Calculated properties

crystal & symmetry & method & remark & result \\
\hline
WMn & Pm-3m & PET-OMat-S (machine-learned potential) & not the ground state & VRH shear modulus G 44.85 GPa; modulus of elasticity (Hill average) 126.6 GPa; total-energy difference E − E_Cmm2 -27.75 meV per atom; Hill-averaged Poisson ratio 0.411 \\
In$_{4}$BSb$_{5}$ & R3m & PET-OMat-S (machine-learned potential) & - & VRH shear modulus G 16.99 GPa; modulus of elasticity (Hill average) 44.93 GPa; C$_{11}$ 61.39 GPa; C$_{12}$ 33.32 GPa; C$_{13}$ 26.30 GPa; C$_{33}$ 85.12 GPa \\